Simulation summary

PW91 predicts that rock-salt MgSe (Fm-3m) (at 6 GPa) has a volume of 19.2 Å³ per atom.
GGA-PBE gives Hg1 O2 Pb1 (R-3m) (remark: without LO-TO splitting) a highest zone-center phonon of 588 cm⁻¹.